DFT results

compound	symmetry	system	theory	remark	Voronoi spin population of the atom [electrons]
diamond cubic Si	Fd-3m	Al on Si's site next to interstitial O, charge 0, spin 1/2, about Cs symmetry, nucleus: Si with 3 Si at 2.31 to 2.34 Å and 1 Al at 2.55 Å, with the most spin	PBEsol on HSE06 geometries	this charge is never the stable one; probably depends on the cell's size; sensitive to the k-mesh	0.132
4H-carborundum	-	chlorine-vacancy pair (ClC–VSi), 4H polytype, charge +1, spin 1, on the hexagonal site of Si and the quasi-cubic site of C, about Cs symmetry, nucleus: Si with 4 C at 1.83 to 1.91 Å, 1.83 Å from the atom with the most spin, mean of 4 alike	DD-PBE0 on HSE06 geometries	-	0.011
monoclinic hafnium dioxide	#14	interstitial tungsten atom (W_i), charge +3, spin 1/2, about C1 symmetry, nucleus: O with 1 W at 2.05 Å and 3 Hf at 2.17 to 2.19 Å, 2.05 Å from the atom with the most spin	r2SCAN on HSE06 geometries	-	0.060
α-quartz SiO2	P3221	Sn on Si's site next to a vacancy of O, charge +1, spin 1/2, about C1 symmetry, nucleus: Si with 4 O at 1.60 to 1.62 Å, 3.31 Å from the atom with the most spin	r2SCAN on HSE06 geometries	this charge is never the stable one	0.007